First-principles data

Calculations on Nb2O3Se (space group P3m1) with r2SCAN yield an electronic DOS in a window of about ±0.2 eV centered on the Fermi energy of 0.986 states/eV per atom.
With PBE, we obtain for Ti3NbSi2Ge2 (space group Pmmm) (+1.5% uniaxial strain along [001], other dimensions held) an electronic DOS in a window of about ±0.2 eV centered on the Fermi energy of 0.643 states/eV per atom, a ΔE vs. the undeformed cell of 2.544 meV atom⁻¹ and a uniaxial tensile stress (negative in compression) of 3.287 GPa.
Calculations on TiTa2HfSi4 (space group Pmm2) with PBE yield an electronic DOS in a window of about ±0.2 eV centered on the Fermi energy of 0.415 states/eV per atom.
Calculations on AlAgOSe (space group R3m) with PBE yield an electronic DOS in a window of about ±0.2 eV centered on the Fermi energy of 0.287 states/eV per atom and an average vF of 8.496 10⁵ m/s.
Calculations on Al2H (space group R-3m) with optB86b-vdW yield an electronic DOS in a window of about ±0.2 eV centered on the Fermi energy of 0.302 states/eV per atom and an average vF of 12.12 10⁵ m/s.
Calculations on SnPt2Te6 (space group P-3m1) (-3% uniaxial strain along [1-100], other dimensions held) with PBE+D3(BJ) yield an electronic DOS in a window of about ±0.2 eV centered on the Fermi energy of 0.458 states/eV per atom, a ΔE vs. the undeformed cell of 9.725 meV atom⁻¹ and a uniaxial tensile stress (negative in compression) of -3.994 GPa.
Calculations on TiCaN2 (space group P-6m2) with PBEsol (remark: doubtful) yield an electronic DOS in a window of about ±0.2 eV centered on the Fermi energy of 0.061 states/eV per atom.
With PBE, we obtain for GaCuBTe4 (space group I-4) (-2% uniaxial strain along [001]) an electronic DOS in a window of about ±0.2 eV centered on the Fermi energy of 0.408 states/eV per atom, a ΔE vs. the undeformed cell of 1.511 meV atom⁻¹ and a uniaxial tensile stress (negative in compression) of -0.842 GPa.
With WC, we obtain for Sn2CuCo (space group P-3m1) (-1.5% biaxial strain in the (11-20) plane, other dimensions held) an electronic DOS in a window of about ±0.2 eV centered on the Fermi energy of 0.619 states/eV per atom and an average vF of 5.579 10⁵ m/s.
Calculations on Cu2AgSn (space group Fm-3m) with WC yield an electronic DOS in a window of about ±0.2 eV centered on the Fermi energy of 0.211 states/eV per atom and an average vF of 12.61 10⁵ m/s.
With PBEsol+SOC, we obtain for Al6TaTi (space group Cmmm) an electronic DOS in a window of about ±0.2 eV centered on the Fermi energy of 0.294 states/eV per atom.
Calculations on Ge2Ga2Te5 (space group P-3m1) with LDA yield an electronic DOS in a window of about ±0.2 eV centered on the Fermi energy of 0.398 states/eV per atom.